DFT results

Calculations on Ga4PAs2Sb (I-4) with PBE0 yield a computed bandgap of 1.8 eV.

With DD-RSH-CAM, we obtain for InAl3P2Sb2 (C2) a computed bandgap of 1.7 eV.

Calculations on the (100) surface of La3CoBi (I4/mcm) (3.7 Å film) with HSE yield a computed bandgap of 0.0 eV.

With rVV10, we obtain for an ultrathin sheet of Bi3InSb2Te9 (Cm) (layer count 2) (remark: doubtful) an IP of 5.3 eV.

With GGA-PBEsol, we obtain for Y2PdGe2 (100) (P4/mbm) (film 10.1 angstroms in thickness) a computed bandgap of 0.0 eV.

With GGA-PBEsol, we obtain for neutral interstitial Mg in MgCdS2 (P3m1) (32 atoms/cell) a computed largest gap near EF of 1.119 eV and a computed energy gap between occupied and unoccupied states of 0.642 eV.

Calculations on an ultrathin sheet of Bi2Te3-type In2Te3 (R-3m) (layer count 2) with r²SCAN yield an electron work function of 5.5 eV.

Calculations on SrCaSCl2 (P2/m) with vdW-DF-C09 yield an electron effective mass of 0.68 mₑ.